DFT results

Crystal  Symmetry  Theory  Unscreened Drude plasma energy [eV]  Lowest of the three principal unscreened plasma energies [eV]  Lowest plasmon frequency [eV]  Plasmonic FOM (−Re ε/Im ε) at 633 nm  Solar absorptance of an opaque sample [%]  Fraction of daylight transmitted by a 10-nm-thick film [%]
PtHf6Sb2  P-62m  r²SCAN  3.46  1.55  18.07  0.07  44  23